First-principles data

r2SCAN-D4/SMD//B3LYP-D4 predicts that the reaction HF + Si(NH$_{2}$)$_{3}$(OSiF$_{3}$) → SiF$_{4}$ + Si(OH)(NH$_{2}$)$_{3}$ in aqueous solution (undissociated molecules at 1 mol/L in pure water, no explicit solvent) (remark: checked against only a few measurements; the continuum hydrates HF too weakly) has a Gibbs energy of reaction at 25 °C of -5.2 kJ/mol.